First-principles data

Q: What does isotropic Eliashberg theory in r2SCAN give for Ti₃ON [C2/m] (spin-orbit: if heavy)?
A: The superconducting transition temperature from isotropic Eliashberg theory is 4.6 K.

Task: estimate the isotropic Eliashberg theory in r2SCAN result for D022 HfAl₃.
Answer: superconducting transition temperature from isotropic Eliashberg theory 0.0 K